First-principles data

adsorbed H₂O₂ on hydroxylated bixbyite-type Y₂O₃(111), 3.1 bridging OH/nm², non-dissociative adsorption, θ = 0.52 nm⁻² / rev-vdW-DF2//r2SCAN+rVV10 (remark: not checked against measurements; at best metastable, as a reacted form is lower in r2SCAN+rVV10; a bond of the surface opens) / energy of adsorption, negative when adsorption is favorable -1.38 eV
aqueous cleavage of the Si-Si bond of SiH(NH2)2-SiH3 (a cluster model of silicon-rich nitride) by HF2⁻, explicit solvation by 3 further H2O, 1 mol dm⁻³ etchant, by an associative mechanism / LC-ωPBE-D3(BJ)/SMD//B3LYP-D4 (remark: this method missed its lab check) / free energy of the pre-reaction complex with respect to the isolated reactants at 25 °C 32.0 kJ/mol / Gibbs free energy of the first intermediate (adduct) relative to the separated reactants at 25 °C -30.1 kJ/mol / ΔG‡(TS2) with respect to the separated reactants for Si–F bond formation at 25 °C 34.4 kJ/mol / relative Gibbs energy of the adduct INT2 (25 °C, separated reactants as zero) 3.1 kJ/mol / Gibbs energy of the third transition state relative to the separated reactants (Si-Si breaks, 25 °C) 41.8 kJ/mol / G_rel of intermediate 3 (bond cleaved, new substituent on the central atom, 25 °C, zero at isolated reactants) -5.2 kJ/mol
gas-phase reaction Te(NMe2)2 + NH3 → Te(NH2)(NMe2) + HNMe2 / PBE0-D3(BJ) / transition-state imaginary wavenumber (magnitude) 730 cm^-1 / N···H separation in the TS structure for the bond undergoing scission 1.429 angstrom / Te···N separation in the TS structure for the bond undergoing scission 2.198 angstrom / forming N-H bond length in the transition state 1.164 angstrom / forming Te-N bond length in the transition state 2.381 angstrom
w-aluminum nitride, Au substitutional on Al, lowest-energy structure taken separately for each charge / r²SCAN (remark: not checked against measurements) / (1−/2−) defect level above the top of the valence band 2.32 eV / pressure coefficient of the (-1/-2) transition level relative to the valence band maximum 8 meV/GPa / ∂(E_CBM − ε(-1/-2))/∂P 34 meV/GPa
indium phosphide [F4̄3m], silicon on an indium site at an antiphase domain boundary lying on (110), after a lateral shift from the ideal structure, charge state +1 / HSE06 on r2SCAN geometries (remark: not checked against measurements; the reference site may not be converged) / ΔE_seg (site adjacent to the fault plane, nearest position, negative = segregation favored) -0.170 eV
dication [Hf(C₂H₆O₇P₂)(H₂O)₆]²⁺ in water, square antiprismatic, singlet, ligand bound by 2 phosphoryl O, protonated at alcohol O and phosphoryl O ×2; ligand, in any protonation state: 1-hydroxyethane-1,1-diphosphonate / ωB97M-V/SMD//B3LYP-D4 with no outer waters / lowest Wiberg bond order from Hf to the ligand's phosphoryl O 0.58 / highest Wiberg bond order from Hf to the ligand's phosphoryl O 0.62 / smallest Wiberg bond order among the Hf–OH2 bonds 0.36 / WBI_max(Hf–OH₂) 0.41
product complex for the gas-phase ligand-exchange reaction NbI₅ + AlCl₃ → NbClI₄ + AlCl₂I, 2S+1 = 1 / ωB97X-D3(BJ) / interatomic distance R(Nb-I) for the bond cleaved during the reaction 5.21 angstrom / bond order (Mayer) of the Nb–I bond broken on going from reactants to products 0.00 / interatomic distance R(Al-Cl) for the bond cleaved during the reaction 2.22 angstrom / bond order (Mayer) of the Al–Cl bond broken on going from reactants to products 0.73 / Nb–Cl distance (bond formed in the reaction) 2.62 angstrom / MBO(Nb–Cl) for the bond formed during the reaction 0.56
amorphous In-Ga mixed oxide with a molar In-to-Ga ratio of 3:1, O atom (bonded to 1 In and 2 Ga; 3.34 Å from the defect) at interstitial H (charge -1; as H on metal; nearest metals In at 1.7 Å, Ga at 2.3 Å, In at 3.0 Å, Ga at 3.2 Å and Ga at 3.2 Å) / r²SCAN (remark: not checked against measurements; a learned potential made the glass; the structure isn't a minimum in HSE06; usually not the lowest form at this charge; includes a lasting rearrangement of the glass; without the cell's charged background, about 0.2 eV higher per unit of positive charge; with the core hole its sign may differ) / O 1s binding energy shift in the initial-state approximation, relative to the O mean in the pristine film -0.10 eV / O 1s binding energy shift without final-state effects, relative to the same atom in the absence of the defect 0.20 eV
hydroxylated monoclinic HfO2(-111), with 2.3 terminal OH and 2.3 bridging OH per nm², O atom (bonded to C, and to Hf of the surface) of intact adsorbed tBuCOOH, coverage 0.76 per nm² / PBEsol ΔSCF on r2SCAN+rVV10 geometries (remark: its lab check passed, but had no case like this; at best metastable, as a reacted form is lower) / O 1s core-level binding energy (CLBE, from the surface's pre-adsorption vacuum level, aligned to one measured peak) 537.30 eV / XPS chemical shift of O 1s from the substrate component 1.95 eV
gaseous RhO2⁻, singlet, anion of: rhodium dioxide / ωB97X-D3(BJ) / zero-point energy EZP 0.129 eV
reaction MoHCp(CO)3* + O* → MoH(CO)3* + cyclo[CH(O)CHCHCHCH]* on Mo(110) / rev-vdW-DF2 (remark: this method puts whole depositions too far uphill) / reaction energy relative to isolated adsorbed species, without coadsorbate interactions 1.44 eV
amorphous InGaZnO₄ with a low mass density of 5.53 g cm⁻³, In atom (neighbours O at 2.05, 2.06, 2.08 and 2.09 Å; nearest metal In at 3.21 Å; 2.26 Å from the defect) at an O vacancy (charge +1; the missing O was bonded to 1 In, 1 Ga and 1 Zn; nearest metals Ga at 1.7 Å, Zn at 1.9 Å, In at 2.3 Å, Ga at 2.8 Å and Ga at 3.3 Å) / LAK on r2SCAN geometries (remark: not checked against measurements; a learned potential made the glass; the isotropic part lacks core polarization; this form is never the stable one in HSE06) / a_iso(¹¹⁵In) 112 MHz / ¹¹⁵In A-tensor principal value (smallest by absolute value) 104 MHz / ¹¹⁵In A-tensor principal value (middle by absolute value) 105 MHz / ¹¹⁵In hyperfine coupling tensor principal component (largest in magnitude) 128 MHz
aqueous half-reaction [SeO4]²⁻ + 2 H⁺ + 2 e⁻ ⇌ [SeO3]²⁻ + H2O / PBE0-D3(BJ)/SMD//B3LYP-D4 with no outer waters (remark: the same calculation in ωB97M-V/SMD missed its lab check; the method's mean absolute error on like measurements is 0.38 V) / E⁰ vs. standard hydrogen electrode 0.58 V
molybdenum phosphide [P6̄m2], unsupported nanowire of diameter 0.44 nm with its axis along [101̄0], made, modeled as a periodic Mo₃P₃ cell of 6 atoms / PBEsol on rescaled r2SCAN geometries (remark: not checked against measurements; partly reconstructed from the ideal cut) / energy ΔE above the bulk crystalline phase (T = 0 K) 1.922 eV/atom / excess energy normalized by the nominal surface area at 0 K 2.40 J/m2
the reaction Rh(cod)(Cp)* + O* → Rh(cyclo[CH2CH2CHCHCH2CHCHCH])(Cp)* + OH* on Rh(111) precovered with 5.1 O per nm², 1.57 nm² cell, cod: 1,5-cyclooctadiene / rev-vdW-DF2 (remark: this method missed its lab check on clean surfaces' barriers) / activation energy relative to the separately adsorbed reactants 1.39 eV
amorphous Ga-Zn oxide (Ga:Zn = 1:1), O vacancy (charge +1; the missing O was bonded to 2 Ga and 1 Zn; nearest metals Ga at 1.8 Å, Zn at 2.1 Å, Ga at 2.6 Å, Zn at 3.2 Å and Ga at 3.5 Å) / r²SCAN (remark: not checked against measurements; a learned potential made the glass; this form is never the stable one in HSE06) / RMS field spread σB of the whole In, Ga and H EPR hyperfine pattern about its center of gravity 90.9 mT / overall ESR hyperfine broadening from In, Ga and H nuclei (standard deviation σ, single dominant nucleus excluded) 4.1 mT / participation ratio P of the spin distribution (~160-atom cell, whole cell = 1) 0.033